Ir₂AuTe₄ (Fd-3m, #227), Br at the Te position (BrTe), substitution level 1/32 by r²SCAN -> cell parameter a 11.25 angstrom, mean dopant–neighbour distance over the 4 closest atoms 2.808 angstrom, volumetric strain based on volume per atom 0.146 %